Simulation summary

When Pt4Se5STe2 in P1 is calculated with HSE06+D3(BJ) (remark: doubtful: it includes the strain energy of another functional's geometry), the excess enthalpy over a mechanical mixture of Cm Pt2Se3Te and Cm Pt2S3Te is 7.116 meV per atom.
We ran MACE-MPA-0 (machine-learned potential) on Pt4SeS5Te2 in P1 (remark: doubtful: it includes the strain energy of another functional's geometry) and found that its excess enthalpy over a mechanical mixture of Cm Pt2Se3Te and Cm Pt2S3Te is 10.51 meV per atom.